Calculations on the reaction Hf* + 4 F* + Sn(acac)2(g) → Hf vacancy + HfF3(acac)(g) + SnF(acac)(g) at a top Hf atom (originally bonded to 6 F) on HfF4 (100) surface (1.52 nm² cell) with r2SCAN+rVV10 (remark: this method missed its lab check on which materials etch) yield an overall reaction energy per atom removed of 3.12 eV. Calculations on the reaction Zr* + 4 F* + Hacac(g) → Zr vacancy + ZrF3(acac)(g) + HF(g) at a top Zr atom (originally bonded to 6 F) on (-111) surface of β-ZrF4 (1.80 nm² cell) with RPBE//r2SCAN+rVV10 (remark: r2SCAN+rVV10 missed its lab check on which materials etch) yield an overall reaction energy per atom removed of 0.63 eV. Calculations on the reaction Li* + F* + CO(g) → Li vacancy + LiF(CO)(g) at a top Li atom (originally bonded to 5 F) on LiF (100) surface (1.18 nm² cell) with RPBE//r2SCAN+rVV10 (remark: not checked against measurements) yield an overall reaction energy per atom removed of 2.95 eV. Calculations on the etch reaction YF3(s) + 2 Hacac(g) → YF(acac)2(g) + 2 HF(g) of bulk solid phase of YF3 (Pnma) with ωB97M-V//r2SCAN+rVV10 (remark: only r2SCAN+rVV10 has a lab check's verdict) yield an overall reaction energy per atom removed of 3.46 eV. With rev-vdW-DF2//r2SCAN+rVV10, we obtain for the reaction Hf* + 4 Hhfac(g) → Hf vacancy holding 4 H + Hf(hfac)4(g) at a top Hf atom (originally bonded to 6 O) on bare monoclinic HfO2(-111) (1.31 nm² cell) (remark: r2SCAN+rVV10 missed its lab check on which materials etch) an overall reaction energy per atom removed of -2.74 eV. With rev-vdW-DF2//r2SCAN+rVV10, we obtain for the etch reaction ZnCl2(s) + 2 NMe3(g) → ZnCl2(NMe3)2(g) of bulk solid phase of ZnCl2 (Pna21) (remark: only r2SCAN+rVV10 has a lab check's verdict) an overall reaction energy per atom removed of -0.59 eV. Calculations on the reaction Al* + 3 F* + 2 Sn(acac)2(g) → Al vacancy + AlF(acac)2(g) + 2 SnF(acac)(g) at a top Al atom (originally bonded to 5 F) on α-AlF3, (11-20) surface (1.39 nm² cell) with RPBE//r2SCAN+rVV10 (remark: r2SCAN+rVV10 missed its lab check on which materials etch) yield an overall reaction energy per atom removed of 0.59 eV. Calculations on the reaction Al* + 3 F* + 3 Ga(NMe2)3(g) → Al vacancy + Al(NMe2)3(g) + 3 GaF(NMe2)2(g) at a top Al atom (originally bonded to 2 O and 2 F) on amorphous Al2O3 with 7.2×10¹⁴ F atoms/cm² (1.11 nm² cell) with HSE06-D3(BJ)//r2SCAN+rVV10 (remark: r2SCAN+rVV10 missed its lab check on which materials etch; one patch of a glass that a learned potential made; the surface is metastable, as it has a lower form) yield an overall reaction energy per atom removed of 4.14 eV. With HSE06-D3(BJ)//r2SCAN+rVV10, we obtain for the reaction Zn* + 2 F* + TMEDA(g) → Zn vacancy + ZnF2(TMEDA)(g) (TMEDA = tetramethylethylenediamine) at a top Zn atom (originally bonded to 5 F) on ZnF2 (110) surface (1.65 nm² cell) (remark: not checked against measurements) an overall reaction energy per atom removed of 1.82 eV. With r2SCAN+rVV10, we obtain for the etch reaction LaF3(s) + DME(g) → LaF3(DME)(g) (DME = 1,2-dimethoxyethane) of bulk solid phase of LaF3 (P-3c1) an overall reaction energy per atom removed of 3.06 eV. Calculations on the reaction Sc* + 3 F* + 2 CH4(g) → Sc vacancy + ScF(CH3)2(g) + 2 HF(g) at a top Sc atom (originally bonded to 6 F) on ScF3(100) (6-fold coordinated site) (1.62 nm² cell) with HSE06-D3(BJ)//r2SCAN+rVV10 (remark: r2SCAN+rVV10 missed its lab check on which materials etch; includes a rearrangement of the surface; the vacancy's form may be peculiar to r2SCAN+rVV10) yield an overall reaction energy per atom removed of 10.21 eV. Calculations on the reaction Al* + 3 F* + 2 SiI4(g) → Al vacancy + AlFI2(g) + 2 SiFI3(g) at a top Al atom (originally bonded to 4 F and 2 O) on amorphous form of AlOF (in a rebuilt form of the surface, 1.39 nm² cell) with HSE06-D3(BJ)//r2SCAN+rVV10 (remark: r2SCAN+rVV10 missed its lab check on which materials etch; one site of one small amorphous model) yield an overall reaction energy per atom removed of 4.94 eV. With HSE06-D3(BJ)//r2SCAN+rVV10, we obtain for the reaction Cu* + 2 Cl* + HI(g) → Cu vacancy + CuClI(g) + HCl(g) at a top Cu atom (originally bonded to 4 Cl) on CuCl2 (001) surface (1.67 nm² cell) (remark: r2SCAN+rVV10 missed its lab check on which materials etch; a lower magnetic state may exist; its electronic state is in doubt) an overall reaction energy per atom removed of 3.29 eV. Calculations on the reaction Sn* + 4 F* + H(Me2amd)(g) → Sn vacancy + SnF3(Me2amd)(g) + HF(g) (Me2amd = N,N'-dimethylacetamidinate) at a top Sn atom (originally bonded to 6 F) on SnF4 (001) surface (1.65 nm² cell) with RPBE//r2SCAN+rVV10 (remark: r2SCAN+rVV10 missed its lab check on which materials etch) yield an overall reaction energy per atom removed of 1.06 eV. Calculations on the reaction Co* + 2 Hhfac(g) → Co vacancy holding 2 H + Co(hfac)2(g) at a top Co atom (originally bonded to 5 O) on (100)-oriented CoO with a clean surface (1.42 nm² cell) with r2SCAN+rVV10 (remark: this method missed its lab check on which materials etch; a structure isn't fully relaxed; another spin state is close in energy) yield an overall reaction energy per atom removed of -0.76 eV. Calculations on the reaction Ni* + 2 Cl* + Htfac(g) → Ni vacancy + NiCl(tfac)(g) + HCl(g) (tfac = trifluoroacetylacetonate) at a top Ni atom (originally bonded to 5 Cl) on NiCl2 (10-14) surface (1.44 nm² cell) with rev-vdW-DF2//r2SCAN+rVV10 (remark: r2SCAN+rVV10 missed its lab check on which materials etch) yield an overall reaction energy per atom removed of 2.67 eV. Calculations on the etch reaction MgCl2(s) + CH3OH(g) → MgCl(OCH3)(g) + HCl(g) of bulk solid phase of MgCl2 (R-3m) with r2SCAN+rVV10 yield an overall reaction energy per atom removed of 3.56 eV. Calculations on the etch reaction CuI(s) + HNMe2(g) → Cu(NMe2)(g) + HI(g) of bulk solid phase of CuI (F-43m) with HSE06-D3(BJ)//r2SCAN+rVV10 (remark: only r2SCAN+rVV10 has a lab check's verdict) yield an overall reaction energy per atom removed of 4.92 eV. With RPBE//r2SCAN+rVV10, we obtain for the reaction Zr* + 4 F* + 2 pyridine(g) → Zr vacancy + ZrF4(py)2(g) (py = pyridine) at a top Zr atom (originally bonded to 6 F) on (100) surface of β-ZrF4 (1.54 nm² cell) (remark: not checked against measurements) an overall reaction energy per atom removed of -0.43 eV. Calculations on the etch reaction MgF2(s) + CH3OH(g) → MgF(OCH3)(g) + HF(g) of bulk solid phase of MgF2 (P42/mnm) with r2SCAN+rVV10 yield an overall reaction energy per atom removed of 5.03 eV. With ωB97M-V//r2SCAN+rVV10, we obtain for the reaction Sn* + 4 F* + Al(CH3)3(g) → Sn vacancy + SnF3(CH3)(g) + AlF(CH3)2(g) at a top Sn atom (originally bonded to 5 O and 1 F) on rutile-structured SnO2(110) after surface fluorination to 9.3 F/nm² (1.29 nm² cell) (remark: r2SCAN+rVV10 missed its lab check on which materials etch; sensitive to the slab's thickness) an overall reaction energy per atom removed of 4.07 eV. Calculations on the reaction Zn* + 2 F* + Ga(NMe2)3(g) → Zn vacancy + ZnF(NMe2)(g) + GaF(NMe2)2(g) at a top Zn atom (originally bonded to 4 F and 1 O) on fluorinated wurtzite ZnO(10-10), with 11.9 F per nm² (1.34 nm² cell) with rev-vdW-DF2//r2SCAN+rVV10 (remark: r2SCAN+rVV10 missed its lab check on which materials etch; the surface is metastable, as it has a lower form) yield an overall reaction energy per atom removed of 2.04 eV. Calculations on the etch reaction CoCl2(s) + 2 NMe3(g) → CoCl2(NMe3)2(g) of bulk solid phase of CoCl2 (R-3m) with RPBE//r2SCAN+rVV10 (remark: only r2SCAN+rVV10 has a lab check's verdict) yield an overall reaction energy per atom removed of -0.65 eV. Calculations on the reaction Ga* + 3 F* + PEt3(g) → Ga vacancy + GaF3(PEt3)(g) at a top Ga atom (originally bonded to 3 F and 2 O) on fluorinated (010)-oriented beta-phase Ga2O3, fluorine areal density 11.6×10¹⁴ cm⁻² (1.37 nm² cell) with r2SCAN+rVV10 (remark: not checked against measurements; the surface is metastable, as it has a lower form) yield an overall reaction energy per atom removed of 2.97 eV. Calculations on the reaction In* + 3 HCl(g) + TMEDA(g) → In vacancy holding 3 H + InCl3(TMEDA)(g) (TMEDA = tetramethylethylenediamine) at a top In atom (originally bonded to 5 O) on bare bixbyite In2O3(111) (1.78 nm² cell) with ωB97M-V//r2SCAN+rVV10 (remark: not checked against measurements; the last uptake includes an O atom's return to its site) yield an overall reaction energy per atom removed of -3.33 eV. Calculations on the reaction Cu* + HCl(g) + CNCH3(g) → CuCl(CNCH3)(g) + 0.5 H2(g) at the added Cu atom (originally bonded to 3 Cu) on Cu(111) with an adatom (1.37 nm² cell) with RPBE//r2SCAN+rVV10 (remark: not checked against measurements) yield an overall reaction energy per atom removed of -1.44 eV. Calculations on the reaction Ga* + 3 F* + 2 HNMe2(g) → Ga vacancy + GaF(NMe2)2(g) + 2 HF(g) at a top Ga atom (originally bonded to 5 F) on GaF3(01-12), fivefold site (2.01 nm² cell) with rev-vdW-DF2//r2SCAN+rVV10 (remark: r2SCAN+rVV10 missed its lab check on which materials etch) yield an overall reaction energy per atom removed of 4.41 eV. With HSE06-D3(BJ)//r2SCAN+rVV10, we obtain for the reaction In* + 3 F* + Ga(NMe2)3(g) → In vacancy + InF2(NMe2)(g) + GaF(NMe2)2(g) at a top In atom (originally bonded to 6 F) on InF3 (01-12) surface (1.17 nm² cell) (remark: r2SCAN+rVV10 missed its lab check on which materials etch) an overall reaction energy per atom removed of 4.50 eV. Calculations on the etch reaction AgCl(s) + 2 PMe3(g) → AgCl(PMe3)2(g) of bulk solid phase of AgCl (Fm-3m) with r2SCAN+rVV10 yield an overall reaction energy per atom removed of -0.35 eV. With RPBE//r2SCAN+rVV10, we obtain for the reaction Hf* + 4 Cl* + 3 C2H6(g) → Hf vacancy + HfCl(C2H5)3(g) + 3 HCl(g) at a top Hf atom (originally bonded to 4 O and 3 Cl) on Cl-terminated m-HfO2(-111) (9.2 Cl nm⁻²) (1.31 nm² cell) (remark: r2SCAN+rVV10 missed its lab check on which materials etch; includes the strain of a crowded layer; may include a rearrangement of the surface) an overall reaction energy per atom removed of 4.39 eV. Calculations on the etch reaction Rh(s) + 2 HCl(g) + 2 CO(g) → RhCl2(CO)2(g) + H2(g) of solid rhodium (Fm-3m) with r2SCAN+rVV10 yield an overall reaction energy per atom removed of -0.50 eV. With RPBE//r2SCAN+rVV10, we obtain for the reaction Zr* + 4 F* + Hhfac(g) → Zr vacancy + ZrF3(hfac)(g) + HF(g) at a top Zr atom (originally bonded to already come out onto the surface, 6.4 Å from its site, and has 6 F) on fluorinated (-111) facet of m-ZrO2 carrying 18.0 F per square nanometre (in a rebuilt form of the surface, 1.33 nm² cell) (remark: r2SCAN+rVV10 missed its lab check on which materials etch; the surface has many rebuilt forms, and lower ones may exist; the surface is metastable, as it has a lower form) an overall reaction energy per atom removed of 1.14 eV.